formula & space group & theory & volume [Å3/atom] \\
\hline
AgAl₃ intermetallic & Cmmm & DFT-r2SCAN & 16 \\